Simulation summary

beta-trisilicon tetranitride, nitrogen-site vacancy paired with a carbon atom occupying a silicon lattice site, 3-fold Si-coordinated N site, mean distance 1.73 Å, total magnetic moment 0 μB for q = +3 and 1 μB for q = +2 by DD-r²SCAN (remark: one charge is never the lowest (negative U); such values missed their lab check) -> vertical emission energy if radiative (electron capture at charge +3) 3.25 eV, vertical photoionization energy (hole release from charge +3) 3.70 eV
hexagonal lanthanum sesquioxide, tin atom occupying a lanthanum lattice site, spin state with total moment 0 μB for defect charge +1 and 1 μB for defect charge 0, metastable form of the defect at charge 0 by DFT-r2SCAN (remark: one charge is never the lowest (negative U); the host also self-traps holes; such energies were too low in their lab check) -> vertical emission energy if radiative (hole capture at charge 0) 0.80 eV
alpha-gallium mononitride, iron atom occupying a gallium lattice site paired with a boron atom occupying a gallium lattice site, μ_tot(q = 0) = 5 μB, μ_tot(q = -1) = 4 μB by DFT-HSE06 (remark: such energies were too low in their lab check) -> vertical emission energy if radiative (electron capture at charge 0) 0.10 eV, vertical photoionization energy (electron release from charge -1) 1.21 eV, vertical emission energy if radiative (hole capture at charge -1) 2.00 eV, vertical photoionization energy (hole release from charge 0) 3.11 eV
α-aluminum(III) oxide (No. 167), cobalt atom occupying an aluminum lattice site, μ_tot(q = +1) = 1 μB, μ_tot(q = 0) = 0 μB by HISS (remark: such values missed their lab check) -> vertical emission energy if radiative (electron capture at charge +1) 7.15 eV, vertical photoionization energy (electron release from charge 0) 9.08 eV, vertical emission energy if radiative (hole capture at charge 0) 0.37 eV, vertical photoionization energy (hole release from charge +1) 2.30 eV